DFT results

At the N12 level, LuCuO2 in R-3m shows a heat of formation of -2.33 eV per atom.
According to SevenNet-0 (machine-learned potential), Ca3Sn2PbS6 in C2/m has a lowest q = 0 optical phonon frequency ν_opt (minus sign if imaginary) of -76.34 cm⁻¹.
In experiments on unstrained ZnS (zinc blende, F-43m), the band gap is 3.7 eV. According to DFT-HSE06, zinc-blende ZnS in F-43m (+2% uniaxial strain along [001], other dimensions held) has a computed smallest direct gap of 3.265 eV.
At the DFT-HSE06 level, In3GaN2As2 in Cm (-0.5% biaxial strain in the (010) plane) shows a strain energy Es of 0.534 meV atom⁻¹ and a mean in-plane normal stress in the tension-positive convention of -0.909 GPa.
Measurements on unstrained Zr3N4 (cubic (c-Zr3N4), I-43d) find a band gap of 1.6 eV. At the DD-RSH-CAM level, Zr3N4 in R-3m (+0.8% biaxial strain in the (0001) plane) shows a computed bandgap of 1.97 eV.
At the PET-MAD-S 1.6 (machine-learned potential) level, NbMo2Al in Ama2 (remark: without LO-TO splitting) shows a highest phonon wavenumber at q = 0 (without LO–TO splitting) of 338 cm⁻¹.
According to mBEEF, SrAg5 in F-43m (using the LaAg5 cell parameters) has an electronic DOS in a window of about ±0.2 eV centered on the Fermi energy of 0.455 states/eV per atom.
At the PET-OMat-S (machine-learned potential) level, ordered AlTe0.5S0.5 in R3m (remark: doubtful: it relaxed to a cell whose proportions differ from the given one's by over 8%) shows an elastic stiffness coefficient c44 of 7.23 GPa, a Poisson's ratio (Hill) of 0.232, a longitudinal wave speed cL in a polycrystal of 2.924 km s⁻¹, a polycrystalline transverse sound velocity of 1.728 km s⁻¹ and an elastic-constant Debye temperature TD of 198.1 K.
At the DFT-r2SCAN level, ordered BeZn0.25Cd0.75Se2 in P1 shows an average distance from Cd to its 4 nearest neighbors of 2.638 Å.
According to DFT-HSE06, Rb2BeO2 in Ibam has a computed bandgap of 3.37 eV.
At the DFT-PBEsol level, PtAg3 in Pm-3m (+2% biaxial strain in the (111) plane) (remark: doubtful) shows a Fermi-surface average of vF of 8.870 10⁵ m/s.
According to LDA+U, CrGa2S4 in P-3m1 has an electronic DOS in a window of about ±0.2 eV centered on the Fermi energy of 0.465 states/eV per atom, a spin polarization around the Fermi energy of 79.02 % and a max. atomic spin moment ms of 3.673 μB.